Boltzmann equation in r2SCAN+U predicts that Ni$_9$O$_{14}$ [C2/m] (temperature: 300) has a mean width of the phonons, as a share of their frequency, in r2SCAN+U at 300 K of 0.7 % and a share of the lattice thermal conductivity that is tunnelling between modes at 300 K by the Boltzmann equation in r2SCAN+U of 1.63 %.

Boltzmann equation in r2SCAN+U gives Cu2CdWO6 [Pbca] (temperature: 300) a mean width of the phonons, as a share of their frequency, in r2SCAN+U at 300 K of 2.4 % and a share of the lattice thermal conductivity that is tunnelling between modes in r2SCAN+U at 300 K of 16 %.

Boltzmann equation in r2SCAN+U gives NaVO2 [R-3m] (temperature: 300) a mean width of the phonons, as a share of their frequency, in r2SCAN+U at 300 K of 2.0 % and a share of the lattice thermal conductivity that is tunnelling between modes at 300 K by the Boltzmann equation in r2SCAN+U of 2.23 %.

Boltzmann equation in r2SCAN+U predicts that ζ-V$_2$O$_5$ [C2/m] (temperature: 300) has a mean width of the phonons, as a share of their frequency, in r2SCAN+U at 300 K of 2.5 % and a share of the lattice thermal conductivity that is tunnelling between modes at 300 K by the Boltzmann equation in r2SCAN+U of 9.82 %.

Boltzmann equation in r2SCAN+U predicts that KPb$_4$V$_3$O$_{12}$ [P6$_3$] (temperature: 300) has a mean width of the phonons, as a share of their frequency, in r2SCAN+U at 300 K of 15.5 %.

Boltzmann equation in r2SCAN+U gives NaCuO2 [Pmmn] (temperature: 300) a mean width of the phonons, as a share of their frequency, in r2SCAN+U at 300 K of 12.9 %.

Boltzmann equation in r2SCAN+U predicts that TaVO$_4$ [I4$_1$/a] (temperature: 300) has a mean width of the phonons, as a share of their frequency, in r2SCAN+U at 300 K of 2.0 %.

Boltzmann equation in r2SCAN+U predicts that Pm$_7$Mn$_9$O$_{28}$ [Cm] (temperature: 300) has a mean width of the phonons, as a share of their frequency, in r2SCAN+U at 300 K of 4.5 % and a share of the lattice thermal conductivity that is tunnelling between modes at 300 K by the Boltzmann equation in r2SCAN+U of 38.76 %.

Boltzmann equation in r2SCAN+U gives Lu$_2$Mo$_2$O$_7$ [I4$_1$/a] (temperature: 300) a mean width of the phonons, as a share of their frequency, in r2SCAN+U at 300 K of 17.7 %.

Boltzmann equation in r2SCAN+U gives CsNaV$_2$Si$_4$O$_{12}$ [C2/m] (temperature: 300) a mean width of the phonons, as a share of their frequency, in r2SCAN+U at 300 K of 1.0 % and a share of the lattice thermal conductivity that is tunnelling between modes at 300 K by the Boltzmann equation in r2SCAN+U of 4.34 %.

Boltzmann equation in r2SCAN+U gives W$_4$O$_7$ [Fd$\bar{3}$m] (temperature: 300) a mean width of the phonons, as a share of their frequency, in r2SCAN+U at 300 K of 1.1 %.

Boltzmann equation in r2SCAN+U gives pyrochlore Dy$_2$V$_2$O$_7$ (temperature: 300) a mean width of the phonons, as a share of their frequency, in r2SCAN+U at 300 K of 11.2 %.

Boltzmann equation in r2SCAN+U gives delafossite CuAlO2 [R-3m] (temperature: 300) a mean width of the phonons, as a share of their frequency, in r2SCAN+U at 300 K of 1.9 % and a share of the lattice thermal conductivity that is tunnelling between modes at 300 K by the Boltzmann equation in r2SCAN+U of 0.28 %.

Boltzmann equation in r2SCAN+U predicts that K$_2$CuNpO$_6$ [I4/m] (temperature: 300) has a mean width of the phonons, as a share of their frequency, in r2SCAN+U at 300 K of 8.9 %.

Boltzmann equation in r2SCAN+U gives Cs$_2$Ni$_2$Mo$_3$O$_{12}$ [P2$_1$3] (temperature: 300) a mean width of the phonons, as a share of their frequency, in r2SCAN+U at 300 K of 5.0 % and a share of the lattice thermal conductivity that is tunnelling between modes in r2SCAN+U at 300 K of 60 %.

Boltzmann equation in r2SCAN+U gives Cr5O12 [R-3] (temperature: 300) a mean width of the phonons, as a share of their frequency, in r2SCAN+U at 300 K of 6.6 %.

Boltzmann equation in r2SCAN+U predicts that paramontroseite VO$_2$ [Pnma] (temperature: 300) has a mean width of the phonons, as a share of their frequency, in r2SCAN+U at 300 K of 2.4 % and a share of the lattice thermal conductivity that is tunnelling between modes at 300 K by the Boltzmann equation in r2SCAN+U of 3.50 %.

Boltzmann equation in r2SCAN+U gives La$_2$Cu$_2$O$_5$ [Pnma] (temperature: 300) a mean width of the phonons, as a share of their frequency, in r2SCAN+U at 300 K of 4.0 %.

Boltzmann equation in r2SCAN+U gives KMoO$_2$ [R$\bar{3}$m] (temperature: 300) a mean width of the phonons, as a share of their frequency, in r2SCAN+U at 300 K of 1.3 % and a share of the lattice thermal conductivity that is tunnelling between modes at 300 K by the Boltzmann equation in r2SCAN+U of 1.40 %.

Boltzmann equation in r2SCAN+U predicts that Cu2Ta4O11 [R-3c] has a mean width of the phonons, as a share of their frequency, in r2SCAN+U at 300 K of 22.8 %.

Boltzmann equation in r2SCAN+U gives BaNi$_7$Al$_4$Ti$_2$O$_{18}$ [P$\bar{1}$] (temperature: 300) a mean width of the phonons, as a share of their frequency, in r2SCAN+U at 300 K of 1.6 % and a share of the lattice thermal conductivity that is tunnelling between modes at 300 K by the Boltzmann equation in r2SCAN+U of 14.80 %.

Boltzmann equation in r2SCAN+U predicts that CuTiO$_3$ [P1] (temperature: 300) has a mean width of the phonons, as a share of their frequency, in r2SCAN+U at 300 K of 3.2 % and a share of the lattice thermal conductivity that is tunnelling between modes at 300 K by the Boltzmann equation in r2SCAN+U of 24.15 %.

Boltzmann equation in r2SCAN+U predicts that PbCoSiO$_4$ [Cc] has a mean width of the phonons, as a share of their frequency, in r2SCAN+U at 300 K of 14.0 %.

Boltzmann equation in r2SCAN+U gives Fe$_2$Ga$_2$As$_2$O$_9$ [Pbam] (temperature: 300) a mean width of the phonons, as a share of their frequency, in r2SCAN+U at 300 K of 2.0 % and a share of the lattice thermal conductivity that is tunnelling between modes at 300 K by the Boltzmann equation in r2SCAN+U of 8.00 %.